| crystal | case | functional | remark | isotropic hyperfine parameter a(⁶⁹Ga) [MHz] | dipolar hyperfine coupling T(⁶⁹Ga) (A∥ = A$_{iso}$ + 2T) [MHz] |
|---|---|---|---|---|---|
| wurtzite GaN | V$_{Ga}$-V$_{N}$ pair, charge +2, spin 1, about Cs symmetry, nucleus: Ga with 4 N at 1.87 to 1.97 Å, 4.67 Å from the atom with the most spin | PBEsol on HSE06 geometries | the isotropic part lacks core polarization | -17.4 | 1.58 |